Formula & System & Theory & Calculated band gap E$_{g}$ [eV] \\
\hline
ε-TeI$_{4}$ & uniaxially strained by +0.75% along [001] & PBE0@PBE & 3.1 \\